## Mo₂IrRh₅ (space group Amm2), neutral Mo antisite on the Rh site (site 2 of 3), 32-atom cell, from the pure elements
r2SCAN results
defect formation energy: 0.1 eV

## MgTiIrPt (space group I4̄m2), (100)-oriented surface, 4.1 Å film
SevenNet-l3i5 (machine-learned potential) results
specific surface energy: 1.4 J m⁻²

## VTaCSe2, Br substituting for Se (next to 3 Ta) in a sheet, 5.56% Br
GAM results
remark: doubtful
workfunction: 4.4 eV

## CsK₁₁Ga₁₂H₁₂ (space group C2/m), close pair
PBEsol results
pair binding energy (negative = bound): -0.017 eV

## Rh6In3B2Sn2 (space group P-62m)
MS-B86bl results
density of states N(E) averaged over approximately EF ± 0.4 eV: 0.351 states/eV per atom

## Pb3Sn2Se2Te3 (space group R3m), (11-20) surface, 6.6 Å film
HSEsol results
computed lowest direct bandgap: 0.981 eV

## Ce₂SeF₄ (space group R3̄m), (101̄1)-oriented surface, 10.5 Å film
SevenNet-l3i5+D3(BJ) (machine-learned potential) results
specific surface energy: 1.0 J m⁻²

## TiBr₂ (titanium dibromide) (space group C2/m), ultrathin sheet, 3 layers
r²SCAN+D3(BJ) results
ionisation energy: 4.5 eV

## Ba₃BiO (space group R3̄m), Bi-site Si, 1 in 7
MACE-MPA-0 (machine-learned potential) results
substitutional energy: 1.5 eV

## V₃B₂ (space group P4/mbm), vanadium-site Pb (6-fold site), 1 in 18
MS1 results
remark: doubtful: it includes the strain energy of another functional's geometry
substitutional energy: 6.7 eV

## Y₅C (space group R3̄m), C-site P, 1 in 4
GAM results
remark: doubtful: it includes the strain energy of another functional's geometry
substitutional energy: -2.0 eV

## Al₃GaAs₄ (space group P4̄3m)
PET-MAD-S 1.6 (machine-learned potential) results
incompressibility: 67 GPa